Simulation summary

Crystal & System & Functional & Distance from the Mo atom to its nearest neighbour, S (charge +4) [Å] & Displacement of the Mo atom from the lattice site (charge +4) [Å] & Distance from the Mo atom to its nearest neighbour, S (charge +3) [Å] & Displacement of the Mo atom from the lattice site (charge +3) [Å] & Distance from the Mo atom to its nearest neighbour, S (charge +2) [Å] & Displacement of the Mo atom from the lattice site (charge +2) [Å] \\
\hline
rock-salt lead sulfide & Mo replacing Pb & r2SCAN+rVV10 & 2.42 & 0.01 & 2.49 & 0.00 & 2.53 & 0.04 \\